Calculated properties

When CsAcGeSe4 (P21, no. 4) is calculated with r2SCAN, an upper bound, the barrier to reversing the polarisation is 2.8 meV per atom.
When gamma-silver sulfide iodide is calculated with r2SCAN+rVV10, an upper bound, the barrier to reversing the polarisation is 17.2 meV per atom.